Computed values

Task: estimate the r2SCAN meta-GGA result for Pb(In) (site 5 of 8) in monoclinic In8N5P3 (space group Pm) (1 in 16).
Answer: lattice constant a 6.566 Å, lattice constant b 3.789 Å, lattice constant c 12.38 Å, mean distance from the doped site to its 3 nearest neighbours 2.367 Å and change in volume per atom 1.442 %

Q: What does BEEF-vdW give for the (100) surface of LaPtAlSi2 (space group I4mm) (10.9 Å film)?
A: The calculated band gap is 0.00 eV.